Simulation summary

Crystal; Space group; System; Method; Remark; Result
α-cristobalite SiO₂(101) slab terminated by 4.9 single Si–OH groups per nm² of surface; -; etch step (*NH)SiF2(CH3) + HF(g) + H2O(g) → *NH2 + H2O(g) + SiF3(CH3)(g) (HF breaking the last Si-N back bond, with H2O as the proton's relay), 1.63 nm² cell; rev-vdW-DF2//r2SCAN+rVV10; r2SCAN+rVV10 missed its lab check on barriers; "barrier height ΔE‡ above the adsorbed pre-reaction complex 0.62 eV; transition-state energy relative to the separated reactants -0.71 eV; ΔE‡_rev (adsorbed products → TS) 0.54 eV; overall energy barrier (largest increase from any state to a subsequent one, including desorption) 0.82 eV"
cassiterite (tin dioxide); -; (In(Sn) + N(O)) complex, charge +3, spin 1/2, about C1 symmetry, nucleus: Sn with 6 O at 2.02 to 2.24 Å, 3.1 Å from the atom with the most spin; r2SCAN on HSE06 geometries; -; N↑ − N↓ in the atom's Voronoi cell 0.009 electrons
c-boron nitride; -; (C(B) + Si(B)) complex, charge +1, spin 1/2, about Cs symmetry, nucleus: B with 4 N at 1.55 to 1.60 Å, 2.57 Å from the atom with the most spin, mean of 2 alike; HSE06; this charge is never the stable one; "CQ(¹¹B) 0.58 MHz; EFG asymmetry (Vxx − Vyy)/Vzz 0.25; N↑ − N↓ in the atom's Voronoi cell 0.009 electrons; net s-electron spin within the atom's projector augmented-wave sphere 0.001 electrons; p-projected spin magnetization within the atom's PAW sphere 0.005 electrons"
VSi2; P6222; P migration by the interstitial mechanism, on the way P takes a site of Si and pushes that atom out, in the fastest direction, along [001], under 1 bar each of PH3 and H2, as if the solution stayed dilute and no compound formed; RPBE + harmonic transition-state theory on rescaled r2SCAN geometries and vibrations; "not checked against measurements; one saddle of the network is mostly a move of host atoms, with an assumed prefactor; a lower path may have been missed"; "log10 P (permeability in atoms/m/s, T = 100 °C) -47.4; log10 P (permeability in atoms/m/s, T = 400 °C) -16.0; log10 P (permeability in atoms/m/s, T = 800 °C) -1.4"
monoclinic gallium oxide; -; (Mg(Ga) + Sn(Ga)) complex, charge +1, spin 1/2, on the Ga site with 6 O at a mean 2.00 Å and the Ga site with 6 O at a mean 2.00 Å, about C1 symmetry, nucleus: O with 2 Ga at 1.81 to 1.82 Å and 1 Mg at 1.98 Å, 2.89 Å from the atom with the most spin; DD-PBE0 on HSE06 geometries; -; "Fermi contact hyperfine coupling a_iso of ¹⁷O -5.03 MHz; anisotropic part b of the ¹⁷O hyperfine interaction (A∥ = a_iso + 2b) -4.70 MHz; CQ(¹⁷O) 5.64 MHz; N↑ − N↓ in the atom's Voronoi cell 0.025 electrons"
individual Mn atom on an uncovered RuAl(110) substrate; -; -; transition-state theory on rev-vdW-DF2; the same calculation in r2SCAN+rVV10 missed its lab check on barriers; "adatom hop rate per path along the easy diffusion direction at 25 °C 8.0 s⁻¹; adatom hop rate per path along the easy diffusion direction at 100 °C 1900 s⁻¹; adatom hop rate per path along the easy diffusion direction at 250 °C 980000 s⁻¹; adatom hop rate per path along the easy diffusion direction at 400 °C 3.1e+07 s⁻¹"
baddeleyite-type hafnium oxide; -; (Sr(Hf) + Ti(Hf)) complex, charge -1, spin 1/2, about C1 symmetry, nucleus: Hf with 7 O at 1.98 to 2.31 Å, 2.2 Å from the atom with the most spin; PBEsol on HSE06 geometries; "this charge is never the stable one; the isotropic part lacks core polarization"; "¹⁷⁷Hf isotropic hyperfine parameter a_iso -14.5 MHz; dipolar ¹⁷⁷Hf hyperfine coupling constant T (A∥ = a_iso + 2T) 0.52 MHz"
SiF₃I on Co/Si-terminated CoSi₂(110); -; -; optB88-vdW//rev-vdW-DF2; the same calculation in rev-vdW-DF2 missed its lab check; "adsorption energy E_ads (negative = bound) -0.59 eV; E_f (vs. HF(g), SiH₄(g), HI(g), H₂(g)) -5.18 eV"
amorphous gallium tin oxide (Ga:Sn = 1:1 in atomic ratio) with interstitial hydrogen; -; -; HISS; "a learned potential made the glass; not checked against measurements; some of its traps are shallow in r2SCAN, and may ionise in a larger cell"; "transition energy E(+1/-1), standard deviation over sites 0.17 eV; standard deviation among sites of the charge-state transition level (+1/-1), after any energetically downhill hop in either charge state 0.19 eV"
non-crystalline HfO₂ on top of a single WSe₂ monolayer; -; "W atom (bonded to 1 H at 1.69 Å and 5 Se at 2.51 to 2.54 Å; bonded to the added H; 3.1 Å into the monolayer WSe2 from the other interface) at a Se vacancy with added 2 H (charge 0; 2.0 Å into the monolayer WSe2 from the interface) in a stack"; r2SCAN ΔSCF on HSE06+D3(BJ) geometries; "atoms' shifts narrowly missed their lab check; one small model of the interface"; W 4f chemical shift relative to the same atom in the absence of the defect -0.38 eV
amorphous form of HfOF₂; -; reaction Hf* + PMe3(g) → Hf(PMe3)* at a top Hf atom (originally bonded to 6 F), 1.39 nm² cell; r2SCAN+rVV10; "not checked against measurements; one site of one small amorphous model"; ligand uptake energy (negative = exothermic) -1.30 eV
Ni(EtCp)2/Al(CH₃)₃ thermal ALD of Ni₂Al₃ on Al-terminated Ni₂Al₃(101̄1); -; doses: 10 Pa for 2 s then 100 Pa for 10 s, with 5 s purges; a mean-field microkinetic model on optB88-vdW//rev-vdW-DF2 (worse than guessing on published processes); "this model missed its lab check; the model has no sink for the precursor's carbon, so any that stays limits growth; saturation is unsure, as dense layers rebuild the surface; no growth of Ni2Al3, with solid C favoured; that may be false, as this functional puts deposition too far uphill"; "net growth per cycle of aluminum at a deposition temperature of 200 °C 0.00 atoms/nm²; net growth per cycle of nickel at a deposition temperature of 200 °C 0.00 atoms/nm²; net growth per cycle of aluminum at a deposition temperature of 300 °C 0.0071 atoms/nm²; net growth per cycle of nickel at a deposition temperature of 300 °C 0.00 atoms/nm²"
In-Zn-O in the amorphous phase (In:Zn at. ratio 1:2); -; "Zn atom (bonded to 4 O; 3.16 Å from the defect) at two interstitial H from a split H2 (charge 0; as one H on metal and a hydroxyl; the metals nearest to either H are Zn at 1.6 Å, Zn at 2.4 Å, Zn at 2.4 Å, Zn at 2.5 Å and In at 2.6 Å)"; HSE06 on r2SCAN geometries; "such values missed their lab check; a learned potential made the glass"; ⁶⁷Zn quadrupole coupling constant (C_Q) -18.0 MHz
gaseous CoCp(OH2); -; name: aqua(cyclopentadienyl)cobalt; binary-encounter-Bethe (BEB) theory on Hartree-Fock orbitals with an ωB97M-V threshold; not checked against measurements; total EI cross section (8 eV) 0.370 Å²
zinc-blende GaSb; F-43m; interstitial Zn, neutral, 1e20 defects/cm³; r2SCAN + T-matrix and Boltzmann transport; this method missed its lab check; "phonon thermal conductivity at 200 K 22.6 W/m-K; phonon thermal conductivity at 400 K 13.1 W/m-K; phonon thermal conductivity at 600 K 9.31 W/m-K"
amorphous Ga-Zn oxide (Ga:Zn = 2:1); -; O atom (bonded to 2 Ga and 1 Zn at 1.79 to 1.96 Å), defect-free, quenched sample 4; r2SCAN; "such values missed their lab check; a learned potential made the glass"; "nuclear quadrupole coupling constant C_Q of ¹⁷O 5.45 MHz; electric-field-gradient (EFG) asymmetry η 0.57"